Compound  Symmetry  Theory  Conduction-electron plasma energy [eV]
HfSiS  P4/nmm  r²SCAN, from the optical spectrum  2.83